compound, space group, system, functional, remark, result
PbSSeZn, #156, -, revPBE, -, calculated min. direct gap 1.799 eV
S2Se2TiZr, #156, "-4.5% biaxial strain in the (0001) plane, other dimensions held", PBE+D3(BJ), -, mean NN distance 2.494 Å; shortest Zr nearest-neighbour distance 2.496 Å; longest Zr–neighbour distance in the first coordination sphere 2.643 Å
Y4Se3, R-3m, -, WC, without LO-TO splitting, ω_max(Γ) 223 cm-1
CoFe2Pt, #25, -, DFT-PBEsol, -, formation energy -0.07 eV per atom